Simulation summary

According to PET-OMAD-S (machine-learned potential), AgLaMgSi2 (I-4m2, tetragonal) has a bulk modulus of 79 GPa.

According to DFT (r2SCAN), CuF3Rb (I4/mcm, tetragonal) has a bulk modulus of 46 GPa.

According to DFT (r2SCAN), Cs2NiRh2S4 (Fmmm, orthorhombic) (remark: doubtful) has a bulk modulus of 26 GPa.

According to DFT (PBEsol), Pb7S6Te (R-3m, rhombohedral) has a bulk modulus of 57 GPa.

According to SevenNet-l3i5 (machine-learned potential), F5HHfK2 (Amm2, orthorhombic) has a bulk modulus of 47 GPa.

At the DFT (PBEsol) level, MoNb2W2 (Fmm2, orthorhombic) shows a bulk modulus of 251 GPa.

According to PET-MAD-S 1.6 (machine-learned potential), BaScCuSe3 (P21/m) has a bulk modulus of 48 GPa.

According to DFT (PBEsol), F6GaNiTl (P312, trigonal) has a bulk modulus of 43 GPa.

At the SevenNet-0 (machine-learned potential) level, Ba4MnCuSi6 (Fmm2) (remark: not the ground state) shows a bulk modulus of 45 GPa.

According to EAM (force field), Co2Fe2Mo (P-1, triclinic) has a bulk modulus of 183 GPa.

According to EAM (force field), Au7Pd2 (P-31m, trigonal) has a bulk modulus of 172 GPa.

At the hybrid DFT (HSE06) level, OsRh8Ru (P2/m, monoclinic) shows a bulk modulus of 313 GPa.

According to DFT (PBEsol), Ni2Pd3Ru (P2/m, monoclinic) (remark: doubtful: it relaxed to a cell whose proportions differ from the given one's by over 8%) has a bulk modulus of 229 GPa.

According to DFT (PBEsol), ordered Sc0.25In0.25Al0.5N (R-3m, rhombohedral) has a bulk modulus of 223 GPa.

According to MACE-MPA-0 (machine-learned potential), Eu2Ir3Pt (R-3m) has a bulk modulus of 164 GPa.

At the PET-OMAD-S (machine-learned potential) level, Cd8SeSTe6 (Pm) shows a bulk modulus of 43 GPa.